DFT results

(101) CaRhSi surface (P4/nmm, tetragonal), 14.0 Å film
functional: HSE
work function: 4.27 eV

CdHfF6, film with its surfaces parallel to the (001) planes, about 8 Å thick
functional: HSE12s
computed smallest direct gap: 8.151 eV

Mo2CoB2, film with its surfaces parallel to the (100) planes, about 11 Å thick, with Rh for the outermost Co
functional: LDA
work function: 4.82 eV

(100) CaInN surface (P4/nmm, tetragonal), 10.9 Å film
functional: PET-OMat-S (machine-learned potential)
surface energy: 0.74 J/m²